DFT results

1. LaTaO4 in C2/c, at 300 K: DFT (r2SCAN) phononic part of the thermal conductivity for heat flow along the crystallographic a axis 3.9 W m⁻¹ K⁻¹, κ_lat (b axis) 3.1 W m⁻¹ K⁻¹, LTC along the c-axis 4.2 W m⁻¹ K⁻¹